{"formula": "MgAg3Ga7", "sg": "P3m1", "xc": "r2SCAN", "colour CIELAB (L*)": 93, "colour CIELAB (a*)": -1, "colour CIELAB (b*)": 1, "colour CIELAB (C*)": 1}
{"formula": "NbPd9Au2", "sg": "P4/mmm", "xc": "r2SCAN", "colour CIELAB (L*)": 82, "colour CIELAB (a*)": 3, "colour CIELAB (b*)": 3, "colour CIELAB (C*)": 4}
{"formula": "Ni3PdTe8", "sg": "C2/m", "xc": "r2SCAN+rVV10", "colour CIELAB (L*)": 80, "colour CIELAB (a*)": -2, "colour CIELAB (b*)": 5, "colour CIELAB (C*)": 5}
{"formula": "Dy4CoCd", "sg": "F-43m", "xc": "r2SCAN", "colour CIELAB (L*)": 79, "colour CIELAB (a*)": -1, "colour CIELAB (b*)": -5, "colour CIELAB (C*)": 5}
{"formula": "Pd6In2Sb", "sg": "P-62m", "xc": "r2SCAN", "colour CIELAB (L*)": 81, "colour CIELAB (a*)": -3, "colour CIELAB (b*)": 7, "colour CIELAB (C*)": 7}
{"formula": "V2MnRh", "sg": "P4/mmm", "xc": "r2SCAN", "colour CIELAB (L*)": 79, "colour CIELAB (a*)": 0.00, "colour CIELAB (b*)": 4, "colour CIELAB (C*)": 4}
{"formula": "Ta4Nb3Fe", "sg": "P4/mmm", "xc": "r2SCAN", "colour CIELAB (L*)": 80, "colour CIELAB (a*)": 2, "colour CIELAB (b*)": 5, "colour CIELAB (C*)": 5}
{"formula": "YNiZn4", "sg": "P-6m2", "xc": "r2SCAN", "colour CIELAB (L*)": 76, "colour CIELAB (a*)": -1, "colour CIELAB (b*)": 4, "colour CIELAB (C*)": 4}
{"formula": "La2Rh4AuSn3", "sg": "P-4m2", "xc": "r2SCAN", "colour CIELAB (L*)": 77, "colour CIELAB (a*)": 1, "colour CIELAB (b*)": 0.00, "colour CIELAB (C*)": 1}
{"formula": "Y3Ru2Si4", "sg": "C2/m", "xc": "r2SCAN", "colour CIELAB (L*)": 72, "colour CIELAB (a*)": 1, "colour CIELAB (b*)": 1, "colour CIELAB (C*)": 1}
{"formula": "Hf6CoSn2", "sg": "P-62m", "xc": "r2SCAN", "colour CIELAB (L*)": 76, "colour CIELAB (a*)": 0.00, "colour CIELAB (b*)": 5, "colour CIELAB (C*)": 5}
{"formula": "Ag8Zn2Sn", "sg": "C2/m", "xc": "r2SCAN", "colour CIELAB (L*)": 87, "colour CIELAB (a*)": -1, "colour CIELAB (b*)": 0.00, "colour CIELAB (C*)": 1}
{"formula": "Heusler Pd2MnAl", "sg": "Fm-3m", "xc": "r2SCAN", "colour CIELAB (L*)": 75, "colour CIELAB (a*)": 5, "colour CIELAB (b*)": 8, "colour CIELAB (C*)": 10}
{"formula": "SrPd4Zn6", "sg": "P-6m2", "xc": "r2SCAN", "colour CIELAB (L*)": 90, "colour CIELAB (a*)": 2, "colour CIELAB (b*)": 14, "colour CIELAB (C*)": 14}
{"formula": "LuAu3", "sg": "Pmmn", "xc": "r2SCAN", "colour CIELAB (L*)": 82, "colour CIELAB (a*)": 0.00, "colour CIELAB (b*)": 12, "colour CIELAB (C*)": 12}
{"formula": "CaTaIr", "sg": "P4/nmm", "xc": "r2SCAN", "colour CIELAB (L*)": 71, "colour CIELAB (a*)": -3, "colour CIELAB (b*)": 9, "colour CIELAB (C*)": 10}